* the reaction Ni(CH3N(CH3)CHCH(CH3)O)* → Ni* + CH3N(CH3)CHCH(CH3)O* on Si-terminated NiSi2(111): harmonic transition-state theory on optB88-vdW//rev-vdW-DF2 (remark: the same calculation in rev-vdW-DF2 missed its lab check on barriers) log10 of the forward rate constant in s⁻¹ (200 °C) 8.1, log10 of the forward rate constant in s⁻¹ (300 °C) 9.2, log10 of the forward rate constant in s⁻¹ (400 °C) 10.0, log10 of the backward rate constant in s⁻¹ (300 °C, per site at unit coverages) 10.4
* dissociation of adsorbed CH₃CHOH into adsorbed CH₂CHOH and H on Ir(111): harmonic transition-state theory on r2SCAN+rVV10//rev-vdW-DF2 (remark: the same calculation in rev-vdW-DF2 missed its lab check on barriers) log10 of the forward rate constant in s⁻¹ (200 °C) 8.2, log10 of the forward rate constant in s⁻¹ (300 °C) 9.0, log10 of the forward rate constant in s⁻¹ (400 °C) 9.5, log10 of the backward rate constant in s⁻¹ (300 °C, per site at unit coverages) 6.0
* the reaction Al(N(CH3)2)2(EtCp)* → Al(N(CH3)2)2* + (EtCp)* on Al/Co-terminated CoAl(110): harmonic transition-state theory on optB88-vdW//rev-vdW-DF2 (remark: the same calculation in rev-vdW-DF2 missed its lab check on barriers) log10 of the forward rate constant in s⁻¹ (200 °C) 9.6, log10 of the forward rate constant in s⁻¹ (300 °C) 10.3, log10 of the forward rate constant in s⁻¹ (400 °C) 10.9, log10 of the backward rate constant in s⁻¹ (300 °C, per site at unit coverages) 6.3, log10 of the reaction probability per collision from the gas (300 °C) 0.0
* the reaction Mo(CO)2(NO)* → Mo(CO)(NO)* + CO* on Mo(321): harmonic transition-state theory on RPBE//rev-vdW-DF2 (remark: the saddle has no imaginary mode on a rigid slab) log10 of the forward rate constant in s⁻¹ (200 °C) 7.3, log10 of the forward rate constant in s⁻¹ (300 °C) 8.3, log10 of the forward rate constant in s⁻¹ (400 °C) 9.0, log10 of the backward rate constant in s⁻¹ (300 °C, per site at unit coverages) 4.2
* reaction Ru(EtCp)(dmpd)* → Ru(CH3C(CH)CHC(CH2)CH3)(EtCp)* + H* on Ru(0001) precovered with 5.0 O per nm², 1.59 nm² cell, dmpd: 2,4-dimethylpentadienyl: harmonic transition-state theory on r2SCAN+rVV10//rev-vdW-DF2 (remark: the same calculation in rev-vdW-DF2 missed its lab check on clean surfaces' barriers; may be too fast, as any rise to the separated fragments isn't counted) log10 of the forward rate constant in s⁻¹ (200 °C) 9.5, log10 of the forward rate constant in s⁻¹ (300 °C) 10.1, log10 of the forward rate constant in s⁻¹ (400 °C) 10.5
* the reaction O2* → 2 O* on Rh(111) precovered with 1.9 (EtCp) per nm², 1.57 nm² cell: harmonic transition-state theory on rev-vdW-DF2 (remark: this method missed its lab check on clean surfaces' barriers) log10 of the forward rate constant in s⁻¹ (200 °C) 12.4, log10 of the forward rate constant in s⁻¹ (300 °C) 12.5, log10 of the forward rate constant in s⁻¹ (400 °C) 12.6, log10 of the backward rate constant in s⁻¹ (300 °C, per site at unit coverages) -7.7
* the reaction Al(C2H5)I* → AlI* + C2H5* on Al-terminated θ-CuAl2(001): harmonic transition-state theory on rev-vdW-DF2 (remark: this method missed its lab check on barriers) log10 of the forward rate constant in s⁻¹ (200 °C) 6.3, log10 of the forward rate constant in s⁻¹ (300 °C) 7.3, log10 of the forward rate constant in s⁻¹ (400 °C) 8.0, log10 of the backward rate constant in s⁻¹ (300 °C, per site at unit coverages) 8.5
* the reaction C2* → 2 C* on Ni-terminated δ-Ni2Si(100) (axes b < a < c): harmonic transition-state theory on r2SCAN+rVV10//rev-vdW-DF2 (remark: the same calculation in rev-vdW-DF2 missed its lab check on barriers; the surface itself rearranges) log10 of the forward rate constant in s⁻¹ (200 °C) -11.1, log10 of the forward rate constant in s⁻¹ (300 °C) -6.9, log10 of the forward rate constant in s⁻¹ (400 °C) -3.9, log10 of the backward rate constant in s⁻¹ (300 °C, per site at unit coverages) 1.6
* H atom transfer from adsorbed W(OH)F₄ to the Si-terminated (112) surface of tetragonal WSi₂, leaving WOF₄*: harmonic transition-state theory on rev-vdW-DF2 (remark: this method missed its lab check on barriers) log10 of the forward rate constant in s⁻¹ (200 °C) -0.1, log10 of the forward rate constant in s⁻¹ (300 °C) 2.3, log10 of the forward rate constant in s⁻¹ (400 °C) 3.9
* formation of SiH₂* and Me-amd* from SiH₂N(C(CH₃)(NCH₃))(CH₃)* on the Si-terminated (011) facet of RhSi in the MnP structure (indexed with b < a < c), Me-amd: N,N'-dimethylacetamidinate: harmonic transition-state theory on rev-vdW-DF2 (remark: this method missed its lab check on barriers) log10 of the forward rate constant in s⁻¹ (200 °C) 6.9, log10 of the forward rate constant in s⁻¹ (300 °C) 7.8, log10 of the forward rate constant in s⁻¹ (400 °C) 8.5, log10 of the backward rate constant in s⁻¹ (300 °C, per site at unit coverages) 8.9
* splitting of CCCCC* into CCC* + C2* on the mixed nickel/silicon-terminated NiSi(111) surface: harmonic transition-state theory on RPBE//rev-vdW-DF2 (remark: the surface itself rearranges) log10 of the forward rate constant in s⁻¹ (200 °C) -0.9, log10 of the forward rate constant in s⁻¹ (300 °C) 1.7, log10 of the forward rate constant in s⁻¹ (400 °C) 3.5
* *Mo(PF₃)₆ → *Mo(PF₃)₅ + *PF₃ on the Si-terminated (110) facet of Mo₃Si: harmonic transition-state theory on r2SCAN+rVV10//rev-vdW-DF2 (remark: the same calculation in rev-vdW-DF2 missed its lab check on barriers) log10 of the forward rate constant in s⁻¹ (200 °C) -1.7, log10 of the forward rate constant in s⁻¹ (300 °C) 0.9, log10 of the forward rate constant in s⁻¹ (400 °C) 2.8, log10 of the reaction probability per collision from the gas (300 °C) -12.2